DFT-r2SCAN run on Ba3AlN3 in P63/m finished: mean atomic volume = 23.2 Å3/atom
DFT-r2SCAN run on Zr16SiAs15 in Im-3m finished: total magnetic moment per atom = 0.00 μB/atom
DFT-r2SCAN run on Sr4Bi3 in I-43d, (100) surface finished: vacuum work function = 2.80 eV
r2SCAN+rVV10 run on OsAl in Pm-3m finished: total magnetic moment per atom = 0.00 μB/atom